First-principles data

## vitreous CaMgSi2O6, reaction Ca-O + NH3 → Ca-NH2 + H-O of one molecule with one Ca-O bond, one 2.31 Å Ca–O bond picked for a low transition state and a low product, attacked Ca bonded to 6 O, leaving O bonded to 1 Si and 2 Ca at 108° and 132° to the bond
rev-vdW-DF2 on r2SCAN+rVV10 geometries results
remark: the same calculation in r2SCAN+rVV10 missed its lab check on reaction energies; a learned potential made the glass; other bonds change too; the search is unsure in glasses with a metal; the attacked bond doesn't fully break
E(product) − E(empty glass) − E(free molecule): 0.64 eV

## dissociation of adsorbed N2 into 2 N adatoms on Rh(211) with NH preadsorbed at 9.4 nm⁻², slab area 1.07 × 10⁻¹⁴ cm² per cell
optB88-vdW//rev-vdW-DF2 results
remark: not checked against measurements; the layer rearranges into a higher form than its reference, and a lower one may exist
ΔE of reaction with adsorbates at infinite separation: 2.14 eV

## reaction Ru(acac)* → Ru(CH3C(O)CHC(CH2)O)* + H* on Al/Ru-terminated RuAl(110), acac: acetylacetonate
r2SCAN+rVV10//rev-vdW-DF2 results
remark: this method puts whole depositions too far uphill; the slab's lower magnetic state isn't used
ΔE of reaction with adsorbates at infinite separation: -0.69 eV

## Si2H6* → SiH3SiH2* + H* step on a NiSi(111) slab with Ni/Si termination and 1.3 iPr-amd per nm² already adsorbed, 1.54 nm² cell, iPr-amd: N,N'-diisopropylacetamidinate
RPBE//rev-vdW-DF2 results
remark: not checked against measurements; an adsorbed state may be short-lived
ΔE of reaction with adsorbates at infinite separation: -0.61 eV

## reaction Ir(Cp)* + H* → Ir* + CpH* on Ir(100)
optB88-vdW//rev-vdW-DF2 results
remark: this method puts whole depositions too far uphill
ΔE of reaction with adsorbates at infinite separation: 0.53 eV

## SiH2I2* → SiH2I* + I* over Si-terminated Mo3Si(110) in the presence of 3.7 N(CH3)2 per nm², slab area 1.35 × 10⁻¹⁴ cm² per cell
optB88-vdW//rev-vdW-DF2 results
remark: not checked against measurements; the layer rearranges into a higher form than its reference, and a lower one may exist; the search may have missed a lower arrangement of the layer
ΔE of reaction with adsorbates at infinite separation: -0.70 eV

## otherwise bare AlSb(110), reaction Cl* + H* → HCl(g) (recombinative desorption) at two top atoms that face each other across a trough (Al-Cl and Sb-H), slab model with a 1.61 nm² lateral cell
HSE06-D3(BJ)//r2SCAN+rVV10 results
remark: not checked against measurements
reaction energy to the separated products: 1.39 eV

## Ta(CH3)2(NH)Cl(ads) → Ta(CH3)2Cl(ads) + NH(ads) on ε-TaN(10-11) (N termination)
optB88-vdW//rev-vdW-DF2 results
remark: this method puts whole depositions too far uphill
ΔE of reaction with adsorbates at infinite separation: 0.27 eV

## the reaction AlH3I* → AlH2I* + H* on Al-terminated D023-ZrAl3(110)
optB88-vdW//rev-vdW-DF2 results
remark: this method puts whole depositions too far uphill
ΔE of reaction with adsorbates at infinite separation: -0.21 eV

## silicon (100) surface in the 2×1 reconstruction with one hydrogen atom at each end of every dimer, etch step (*Si)2(*SiH)SiH + H2O2(g) → (*Si)(*SiH)SiH(OH) + *Si(OH) (H2O2 breaking the Si-Si back bond; doped with As; As in place of a subsurface Si, two bonds from the site), simulation box with 1.18 nm² in-plane area
rev-vdW-DF2//r2SCAN+rVV10 results
remark: not checked against measurements; a state is metallic, and so sensitive to the k-mesh; for very heavy doping, and the dopant's effect is uncertain by about 0.1 eV; other bonds change too
reaction energy from separated reactants to product: -3.95 eV

## CO* dissociation to C* and O* on the Si/Ti termination of Ti5Si3(0001)
r2SCAN+rVV10//rev-vdW-DF2 results
remark: not checked against measurements; run without spin, with rev-vdW-DF2's change with spin added; the program warned about an electronic state; an adsorbed atom has sunk below the surface
ΔE of reaction with adsorbates at infinite separation: -5.23 eV

## vitreous La2Si2O7, reaction La-O + CH3OH → La-OCH3 + H-O of one molecule with one La-O bond, single reaction site chosen for low ETS and low E_product, 2.16 Å bond, first shell of attacked La: 6 O, of leaving O: 3 La, θ at O = 127° and 138° relative to the bond
r2SCAN on r2SCAN+rVV10 geometries results
remark: the same calculation in r2SCAN+rVV10 missed its lab check on reaction energies; a learned potential made the glass; other bonds change too; the search is unsure in glasses with a metal; the attacked bond doesn't fully break
E(product) − E(empty glass) − E(free molecule): -0.66 eV